First-principles data

SiH2CH3 adsorbed on Si-terminated ZrSi2(021) (axes c < a < b) by rev-vdW-DF2 -> q_ads (Bader) -0.08 e, work function change upon adsorption at one adsorbate per 0.92 nm² -0.53 eV, harmonic ν_max of the adsorbate 3021 cm⁻¹
[RhCl(CO)2]2/Al(CH3)2Cl/H2 thermal ALD process for RhAl on Al/Rh-terminated RhAl(110), doses: 10 Pa for 2 s then 100 Pa for 10 s then 100 Pa for 10 s, with 5 s purges by a mean-field microkinetic model on rev-vdW-DF2 (worse than guessing on published processes) (remark: this model missed its lab check; growth from the precursor alone may be false; the model has no sink for the precursor's carbon, so any that stays limits growth; no sign that the precursor is stable; the precursor may go on decomposing, so the real window may end far lower; the film may be impure; the window has gaps; near this end, the cycles swing, perhaps falsely, and their mean is taken) -> maximum deposition temperature within the ALD window, scanned from 50 to 400 °C 275 °C
pristine Ru(0001), reaction BuCN → C5H8N* + H* (by C-H scission; BuCN = pentanenitrile), 1.01 nm² supercell by optB88-vdW//r2SCAN+rVV10 (remark: not checked against measurements) -> adsorbed-product state energy with respect to the isolated reactants -1.71 eV
the gas-phase dissociation AlCl(NH2) → Al(NH2) + Cl by r2SCAN-D4//ωB97X-D3(BJ) (remark: not checked against measurements) -> bond dissociation energy (BDE) at 0 K 3.63 eV
ordered Hf0.5Zr0.5O2 (#7), S substituting for O, ordered alloy, lowest-energy configuration for each charge state by DD-r2SCAN (remark: its two charges lie on unlike sites or axes; not checked against measurements) -> (-/0) acceptor level above the valence band 5.82 eV, linear pressure coefficient of ε(0/-1) − E_VBM 17 meV/GPa, pressure coefficient of the (0/-1) transition level relative to the conduction band, as depth below the CBM -4 meV/GPa
otherwise hydrogen-terminated Si(001) 2x1 surface with non-rebonded SB-type steps, reaction AsH2C(CH3)3(g) → AsHC(CH3)3* + H* (dissociative adsorption) at two neighbouring atoms of a step's edge (bare Si and bare Si), 4.73 nm² surface cell by RPBE//r2SCAN+rVV10 (remark: r2SCAN+rVV10 missed its lab check on barriers; a spin crossing wasn't calculated) -> energy barrier measured from the adsorbed state 0.07 eV, apparent activation energy (TS relative to the separated reactants) -0.05 eV, Ea,rev (from an intermediate) 1.49 eV
gas-phase dissociative ionization e⁻ + WO(OMe)2 → W(OMe)2⁺ + O + 2 e⁻ by PBE0-D3(BJ)//ωB97X-D3(BJ) (remark: not checked against measurements) -> thermochemical onset at 0 K 13.67 eV
wurtzite GaN (P63mc), B on Ga's site, charge +1, spin 1/2, about C3v symmetry, nucleus: N with 4 Ga at 1.94 to 1.95 Å, 2.98 Å from the atom with the most spin, mean of 3 alike by HSE06 -> ¹⁴N A-tensor eigenvalue of smallest magnitude 1.65 MHz, intermediate-magnitude principal value of the ¹⁴N hyperfine tensor 1.69 MHz, ¹⁴N HFC tensor principal value of greatest magnitude 9.02 MHz, core polarisation term of the ¹⁴N isotropic HFCC -2.34 MHz
bare NiSi(010), in the setting Pnma, whose b is the shortest axis, surface Si atom (bonded to 4 Ni and Si, and to B of the adsorbate; 0.2 Å above the adsorbate-free surface's top heavy atom) beside intact adsorbed BCl3, coverage 0.89 per nm² by RPBE ΔSCF on r2SCAN+rVV10 geometries (remark: its lab check passed, but had no case like this; the thin slab distorts; the surface is metastable, as it has a lower form; at best metastable, as a reacted form is lower) -> Si 2p3/2 BE (vs. EF, one-point calibration to experiment) 99.12 eV, XPS chemical shift of Si 2p3/2 from the substrate component -0.56 eV
indium gallium zinc oxide (#10), F–F complex (F_i–F_O), cation-ordered cell, minimum-energy defect configuration for every charge state by HSEsol (remark: the supercell may bias an open shell's anisotropy; not checked against measurements) -> dE_f/dε_∥ ((001) biaxial strain, tension positive, charge state +1, EF = E_VBM) -154 meV/%, strain coefficient of the formation energy for uniaxial stress along [100], tension positive, charge state q = +1, EF = VBM -41 meV/%
slab model of the tetragonal HfO2 (110) surface (P42/nmc, free-standing, 6 cation layers), indexed using lattice constants 3.6 × 3.6 × 5.2 Å, double-sided O adsorption as peroxo species, +1 O per face per lateral cell of 26 Å² by LDA on r2SCAN+rVV10 geometries (remark: not checked against measurements; it may have no barrier to the lower form; the bare film was held to its symmetry; only metastable) -> E_ads per O bound as peroxide (vs. bare film + O2, negative if favorable) -0.572 eV
Mo(CH2CHCHCH2)2(CH2CHCHCH) on the (110) surface of molybdenum by rev-vdW-DF2 -> shortest adsorbate-surface Mo-Mo bond length 2.43 angstrom, shortest C-Mo distance (adsorbate C, surface Mo) 2.17 angstrom, shortest H-Mo distance (adsorbate H, surface Mo) 2.06 angstrom, longest intra-adsorbate Mo-C bond length 2.47 angstrom, r_max(C–C), adsorbate-internal bonds 1.49 angstrom, C–H bond distance in the adsorbate 1.15 angstrom
calcium difluoride (#225), CaF2-type, under uniaxial tensile stress along [111] by r2SCAN (remark: not checked against measurements; approximate; only a few wavevectors were tested) -> σ_true at first loss of stability (by phonon softening) 6.36 GPa, nominal tensile strain at the onset of instability 11.2 %
CH3CH2CH3_ads → CH3CHCH3_ads + H_ads on aluminum-terminated Al3Ti(110) by harmonic transition-state theory on r2SCAN+rVV10//rev-vdW-DF2 (remark: the same calculation in rev-vdW-DF2 missed its lab check on barriers) -> log10 k_fwd (s⁻¹) at 200 °C -3.2, log10 k_fwd (s⁻¹) at 300 °C -0.6, log10 k_fwd (s⁻¹) at 400 °C 1.3, log10 of the backward rate constant in site⁻¹ s⁻¹ at 300 °C and unit coverages 4.9, log10 of the reactive sticking coefficient at 300 °C -13.4
SiGe (F-43m) with Tl on 3.12% of the Si sites (7.3×10²⁰ cm⁻³), ordered alloy, periodic array of neutral dopants, at the undoped r2SCAN lattice, no spin-orbit coupling by LAK on r2SCAN geometries (remark: not checked against measurements) -> Fermi level position below the valence band maximum of the undoped host at the same hole concentration with a jellium background 0.289 eV
N DB with two Si back bonds and one Ga back bond near the Si3N4/GaN interfaces on the polar faces, 1.1 Å into the amorphous Si3N4 from interface 1, the Ga face, (0001), of GaN against Si3N4, total charge 0, reaction: N-H + H′2 → N-H′ + HH′ by r2SCAN (remark: one path at one site in one model; only H's modes are counted; not checked against measurements) -> ZPE correction to Ea,fwd with ordinary hydrogen (protium) -0.042 eV, zero-point energy of the transition state minus that of the reactant state, with deuterium -0.030 eV, zero-point contribution to the barrier of the back reaction with hydrogen -0.042 eV, ZPVE correction to the reverse reaction barrier with D -0.030 eV, zero-point energy contribution to ΔE of reaction, with hydrogen 0.000 eV, reaction-energy shift from zero-point motion for ²H 0.000 eV